Compound, Case, Functional, Remark, Result
"methylated amorphous SiO2 (a model of SiOCH), with 2.8 Si-CH3 and 1.4 OH per nm², carrying the product of O-H* + RuCp2 → O-Ru(C5H5)* + CpH", "reaction Ru(C5H5)* + H2 → RuH* + CpH, 1.45 nm² cell, gas at 10 Pa", transition-state theory on r²SCAN+rVV10, not checked against measurements; a lower path may exist; a spin crossing wasn't calculated; its electronic state is in doubt; one patch of a glass that a learned potential made; the slab may have a lower form; with estimated vibrations, "Arrhenius activation energy of the reaction from the adsorbed state (250 °C) 1.44 eV; log10 of the prefactor of the reaction from the adsorbed state in s⁻¹ (250 °C) 13.1; log10 of the rate constant of the reaction from the adsorbed state in s⁻¹ (250 °C) -0.7; log10 of the reverse rate constant in s⁻¹ (250 °C) 3.5; log10 of the forward rate per site in s⁻¹, ignoring the reverse reaction (250 °C) -7.0"
amorphous Si3N4 with surface densities of 4.3 NH2 and 4.3 NH per nm², "reaction N-H* + Hf(NMe2)4 → N-Hf(NMe2)3* + HNMe2 (Hf(NMe2)4 = tetrakis(dimethylamido)hafnium) at a full inhibitor layer of trichloro(propyl)silane (bound by Si(nPr)Cl3 + H* → SiC3H7Cl2* + HCl; 2.6 per nm²), 10 Pa gas pressure, 1.16 nm² cell", transition-state theory on ωB97M-V//r²SCAN+rVV10, not checked against measurements; an unconfirmed saddle; its edge-sharing tetrahedra may be unusually reactive; one patch of a glass that a learned potential made; the slab has a lower form; with estimated vibrations, Arrhenius activation energy of the reaction from the adsorbed state (250 °C) 2.47 eV; log10 of the rate constant of the reaction from the adsorbed state in s⁻¹ (250 °C) -15.2; log10 of the reverse rate constant in s⁻¹ (250 °C) 6.8; log10 of the reaction probability per collision (250 °C) -26.4